Calculated properties

crystal	symmetry	method	formation energy per atom [eV per atom]
rhombohedral Ba<sub>2</sub>CoSi	R3m	PBEsol	-0.22
La₂RuPtSi₆	Amm2	r2SCAN	-0.82